Computed values

| formula | space group | system | method | remark | result | observed |
|---|---|---|---|---|---|---|
| AlPd2Pt2 | I4/mmm | - | SCAN | - | density of states within about 0.2 eV of the Fermi level 0.912 states/eV per atom | - |
| Al3Co2Cu | P4/mmm | +1.5% biaxial strain parallel to (100) | r2SCAN+rVV10 | - | volume 11.9 Å³ per atom | - |
| Mg2SSeTe6Zn6 | Cm | - | SevenNet-l3i5 (machine-learned potential) | - | energy of formation -0.67 eV per atom | - |
| BHfZr | C2/m | - | GGA-PBEsol | - | volume 16.2 Å³ per atom | - |
| MgB4 | Pnma | +1.2% biaxial strain in the (001) plane | PET-OMat-S (machine-learned potential) | - | energy relative to the unstrained cell 2.295 meV/atom; mean in-plane stress, positive in tension 3.374 GPa | - |
| Co3PdNi4 | Pmm2 | - | PET-OMat-S (machine-learned potential) | - | volume 11.4 Å³ per atom | - |
| Ag4CdHgBr8 | Amm2 | - | ωB97X | - | onset of strong absorption (10 per μm) 7.068 eV; reflectance at 589 nm 6.321 %; refractive index at 589 nm 1.672; extinction coefficient at 589 nm 0.000; refractive index at 193 nm 1.894; extinction coefficient at 193 nm 0.000 | - |
| Mn3Se4 | Fd-3m | at the lattice parameters of Ni3Se4 | optPBE-vdW | - | density of states within about 0.4 eV of the Fermi level 0.815 states/eV per atom; spin polarisation near the Fermi level -59.06 %; largest spin moment on one atom 3.480 μB | - |
| RuPtAl2 | P4/mmm | - | vdW-DF2 | - | elastic Debye temperature 385.7 K | - |
| Ag2Mg3P2S | P4/mmm | at a pressure of 16 GPa | GGA-PBEsol | - | volume 15.3 Å³ per atom | - |
| SiGe7 | Cm | - | r2SCAN-L | doubtful: it includes the strain energy of another functional's geometry | energy of formation 0.02 eV per atom | - |
| Ba4Co4Ge3Si | I4mm | -0.5% biaxial strain parallel to (001) | N12 | - | volume 25.5 Å³ per atom | - |
| CuMnCl3I | P1 | - | GGA-PBEsol | - | density 3.316 g/cm³; mean distance to the nearest neighbour 2.281 Å; lattice constant a 6.014 Å; lattice constant b 6.042 Å; lattice constant c 6.301 Å; mean distance from the Mn site to its 3 nearest neighbours 2.226 Å | - |
| Al5Co4Ta | P4/mmm | +0.5% biaxial strain parallel to (001) | GGA-PBEsol | - | density of states within about 0.2 eV of the Fermi level 0.499 states/eV per atom; energy relative to the unstrained cell 0.671 meV/atom; mean in-plane stress, positive in tension 1.549 GPa | - |
| NSn2Zn | P63/mmc | at the lattice parameters of Ti2ZnN | r²SCAN | - | bulk modulus 297 GPa | - |
| AlIn4P4Sb | Imm2 | - | r²SCAN | - | volume 26.2 Å³ per atom | - |
| BeFe2Si | Fm-3m | - | HSE | - | largest spin moment on one atom 0.779 μB | - |
| Fe2Si | P-3m1 | +1% biaxial strain parallel to (0001) | GGA-PBEsol | - | density of states within about 0.2 eV of the Fermi level 0.592 states/eV per atom; spin polarisation near the Fermi level 49.92 %; largest spin moment on one atom 2.533 μB; magnetocrystalline anisotropy (positive for an easy axis) -0.047 meV/atom; magnetocrystalline anisotropy per volume (positive for an easy axis) -0.710 MJ/m³; orbital moment of the most magnetic element 0.014 μB | - |
| ordered Ge1.5Si1.5N4 | C2 | - | GW (G₀W₀@r2SCAN) | - | theoretical band gap 4.98 eV | - |
| B8 BaO | - | - | HLE16 | - | mean electron mass 0.69 electron masses | BaO (phase not stated): electron mass = 0.86 m_e (500 to 700 K, polaron, Hall mobility) |
| BeHgSe4Sn2 | P2/m | - | GGA-PBEsol | - | density 7.059 g/cm³; mean distance to the nearest neighbour 2.669 Å; lattice constant a 6.708 Å; lattice constant b 4.027 Å; lattice constant c 7.009 Å; β of the conventional cell 108.6 ° | - |
| Nb2Rh2SbTl | I-42d | - | TPSSh | - | theoretical band gap 0.90 eV | - |
| BaSb2Zn | P4/nmm | +1.6% biaxial strain parallel to (001) | HSE12s | - | energy relative to the unstrained cell 4.585 meV/atom; mean in-plane stress, positive in tension 1.450 GPa | - |
| MnO6ReSr2 | Fm-3m | - | AM05+SOC | doubtful | density of states within about 0.2 eV of the Fermi level 0.438 states/eV per atom; largest spin moment on one atom 3.498 μB; largest orbital moment on one atom, in size 0.132 μB | - |
| Nb7Ru | Im-3m | +4.5% uniaxial strain along [001] | r2SCAN+SOC | - | density of states within about 0.2 eV of the Fermi level 1.023 states/eV per atom; energy relative to the unstrained cell 21.39 meV/atom; uniaxial stress, positive in tension 9.111 GPa | - |
| IrAlO4 | I41md | at 2.5 GPa | GGA-PBEsol | - | theoretical band gap 0.00 eV | - |
| AsMo3 | Pm-3n | at the lattice parameters of Cr3As | SOGGA | - | density of states within about 0.2 eV of the Fermi level 0.454 states/eV per atom | - |
| S4SnW | Pmma | - | PET-OMat-S (machine-learned potential) | doubtful: the cells may differ in a second way, such as a distortion that only some of them made, so their differences needn't come from the stated change | energy of formation -0.29 eV per atom | - |
| GeIr | C2/m | - | SevenNet-l3i5 (machine-learned potential) | - | bulk modulus 194 GPa | - |
| Ag7Mn | I4/mmm | - | SevenNet-0 (machine-learned potential) | doubtful | shear modulus (Hill average) 17.60 GPa; Young's modulus (Hill average) 49.62 GPa; Poisson's ratio (Hill average) 0.410; longitudinal speed of sound in a polycrystal 3.485 km/s; transverse speed of sound in a polycrystal 1.362 km/s; elastic Debye temperature 176.3 K | - |
| F6NNaRb2 | Fm-3m | - | r2SCAN+D3(BJ) | without LO-TO splitting | top optical phonon 475 cm⁻¹ | - |
| S | P-1 | at a pressure of 1 GPa | HSE12s | - | theoretical smallest direct gap 3.229 eV | - |